[r2SCAN+rVV10] methylated a-SiO2 representing SiOCH, with surface densities of 2.8 nm⁻² for Si-CH3 and 1.4 nm⁻² for OH, H2 adsorbed on a full inhibitor layer of butyl(dimethylamino)dimethylsilane (bound by SiMe2(nBu)(NMe2) + H* → SiC6H15* + C2H7N; 0.7 per nm²), 1.45 nm² surface unit cell (remark: this method missed its lab check on layers' densities and losses; one patch of a glass that a learned potential made; the slab may have a lower form): molecular adsorption energy (negative if bound) = -0.03 eV
[PBE0-D3(BJ)//ωB97X-D3(BJ)] gas-phase dissociative electron attachment e⁻ + LaMe2(OH) → LaMe(OH) + CH3⁻ (remark: not checked against measurements): thermochemical threshold energy at 0 K = 2.59 eV
[RPBE//rev-vdW-DF2] PtF5 (P2_1/c) (remark: not checked against measurements; open d shells are described poorly without a U): formation energy = -1.09 eV per atom
[r2SCAN on HSE06 geometries] β-Si3N4, tantalum at an interstitial site (Ta_{i}), -2 charge state, S = 1/2, symmetry close to C1 (remark: a lower, rearranged state exists): net spin on all the N atoms = 0.18 electrons, net spin on all the Si atoms = 0.06 electrons, net spin on all the Ta atoms = 0.76 electrons